- SnSi2 (space group I41/amd), +0.8% biaxial strain in the (110) plane: GFN1-xTB (tight binding) strain energy Es 0.968 meV atom⁻¹, mean in-plane stress σ∥ (positive = tensile) 0.773 GPa
- zinc-blende ZnS, +4.5% shear strain between [110] and [001]: r2SCAN strain energy Es 6.191 meV atom⁻¹, shear component of the stress tensor 2.252 GPa
- Zn3S2Te (space group P3m1), -0.5% biaxial strain in the (0001) plane: PBEsol strain energy Es 0.731 meV atom⁻¹, mean in-plane stress σ∥ (positive = tensile) -0.667 GPa
- Ag3AuSe2 (space group R32), -2% uniaxial strain along [11-20]: PET-MAD-S 1.6 (machine-learned potential) strain energy Es 0.609 meV atom⁻¹, uniaxial stress (tension positive) -0.388 GPa
- zinc-blende indium monoantimonide (space group F-43m), +4.5% biaxial strain in the (111) plane: LDA strain energy Es 35.98 meV atom⁻¹, mean in-plane stress σ∥ (positive = tensile) 3.491 GPa
- HfGeO4 (space group Cmmm), +3% biaxial strain in the (001) plane, other dimensions held: vdW-DF-cx strain energy Es 26.67 meV atom⁻¹, mean in-plane stress σ∥ (positive = tensile) 12.33 GPa
- ordered Sc0.5Al0.5N (space group Pmmn), +3% uniaxial strain along [100], other dimensions held: AM05 strain energy Es 13.27 meV atom⁻¹, uniaxial stress (tension positive) 13.98 GPa
- Cr3N2 (space group R-3m), -0.8% uniaxial strain along [1-100]: MACE-MPA-0 (machine-learned potential) strain energy Es 0.479 meV atom⁻¹, uniaxial stress (tension positive) -2.177 GPa
- ordered ZnGa0.5Al1.5O4 (space group R-3m), +1.2% biaxial strain in the (0001) plane: r2SCAN strain energy Es 3.669 meV atom⁻¹, mean in-plane stress σ∥ (positive = tensile) 5.001 GPa
- chalcopyrite-type CuPN2, +2.4% uniaxial strain along [001]: PET-OMat-S (machine-learned potential) strain energy Es 3.324 meV atom⁻¹, uniaxial stress (tension positive) 4.673 GPa
- rock-salt NaCl (space group Fm-3m), +0.8% biaxial strain in the (110) plane: r2SCAN strain energy Es 0.264 meV atom⁻¹, mean in-plane stress σ∥ (positive = tensile) 0.466 GPa
- TiPtSi (space group F-43m), +0.5% biaxial strain in the (001) plane: r2SCAN strain energy Es 0.531 meV atom⁻¹, mean in-plane stress σ∥ (positive = tensile) 1.143 GPa
- CdZn3Se3Te (space group P3m1), +1.5% uniaxial strain along [11-20]: Stillinger-Weber (force field) strain energy Es 1.510 meV atom⁻¹, uniaxial stress (tension positive) 1.271 GPa
- BiO2 (space group C2/c), +1% uniaxial strain along [001]: LDA strain energy Es 0.501 meV atom⁻¹, uniaxial stress (tension positive) 1.193 GPa
- ordered In0.6Al0.4Sb0.4As0.6 (space group R3m), +2% uniaxial strain along [1-100]: HSE06 strain energy Es 3.112 meV atom⁻¹, uniaxial stress (tension positive) 1.691 GPa
- In5AlAs2Sb4 (space group P3m1), -2% biaxial strain in the (0001) plane: r2SCAN strain energy Es 8.328 meV atom⁻¹, mean in-plane stress σ∥ (positive = tensile) -2.147 GPa
- CaYIr2Ga (space group Imm2), +3% shear strain between [001] and [100]: PET-MAD-S 1.6 (machine-learned potential) strain energy Es 2.255 meV atom⁻¹, shear component of the stress tensor 1.225 GPa
- β-gallium monoselenide (space group P63/mmc), -1.5% uniaxial strain along [1-100]: PET-OMat-S+D3(BJ) (machine-learned potential) strain energy Es 1.432 meV atom⁻¹, uniaxial stress (tension positive) -1.319 GPa
- MnP-type platinum monogermanide, +3% biaxial strain in the (001) plane: PET-OMat-S (machine-learned potential) strain energy Es 17.02 meV atom⁻¹, mean in-plane stress σ∥ (positive = tensile) 5.046 GPa
- GeSi10C (space group P3m1), -3% biaxial strain in the (0001) plane: SOGGA strain energy Es 22.05 meV atom⁻¹, mean in-plane stress σ∥ (positive = tensile) -6.333 GPa
- half-Heusler NbIrGe, +3% uniaxial strain along [111], other dimensions held: PBEsol strain energy Es 15.09 meV atom⁻¹, uniaxial stress (tension positive) 9.294 GPa
- tetragonal rutile tin(IV) oxide, +4.5% shear strain between [100] and [001]: vdW-DF-C09 strain energy Es 6.257 meV atom⁻¹, shear component of the stress tensor 3.467 GPa
- ordered ZnS0.4Se0.2Te0.4 (space group R3m), +0.5% uniaxial strain along [1-100]: Stillinger-Weber (force field) strain energy Es 0.226 meV atom⁻¹, uniaxial stress (tension positive) 0.595 GPa
- Al3NP2 (space group P3m1), -3% biaxial strain in the (0001) plane: r2SCAN strain energy Es 22.26 meV atom⁻¹, mean in-plane stress σ∥ (positive = tensile) -7.295 GPa
- Sr2MnO2Cl2 (space group I4/mmm), +0.8% uniaxial strain along [001]: PET-OMat-S (machine-learned potential) strain energy Es 0.216 meV atom⁻¹, uniaxial stress (tension positive) 0.439 GPa
- K2NaIrH6 (space group Fm-3m), +0.8% biaxial strain in the (110) plane: LDA strain energy Es 0.285 meV atom⁻¹, mean in-plane stress σ∥ (positive = tensile) 0.604 GPa
- CaPdF6 (space group Fm-3m), +1% biaxial strain in the (111) plane: LDA strain energy Es 0.369 meV atom⁻¹, mean in-plane stress σ∥ (positive = tensile) 0.379 GPa
- In3GaP3As (space group Amm2), +1% biaxial strain in the (001) plane: SevenNet-0 (machine-learned potential) strain energy Es 1.361 meV atom⁻¹, mean in-plane stress σ∥ (positive = tensile) 0.837 GPa
- post-perovskite calcium metastannate, +2% uniaxial strain along [100], other dimensions held: r2SCAN strain energy Es 5.328 meV atom⁻¹, uniaxial stress (tension positive) 6.874 GPa
- SnPb3STeSe2 (space group Pmm2), +1% uniaxial strain along [100]: PET-OMat-S (machine-learned potential) strain energy Es 0.416 meV atom⁻¹, uniaxial stress (tension positive) 0.426 GPa
- zinc orthosilicate phase III, +4.5% shear strain between [001] and [010]: N12 strain energy Es 3.581 meV atom⁻¹, shear component of the stress tensor 1.996 GPa
- epsilon-indium(II) selenide, +1% uniaxial strain along [11-20]: rVV10 strain energy Es 0.464 meV atom⁻¹, uniaxial stress (tension positive) 0.484 GPa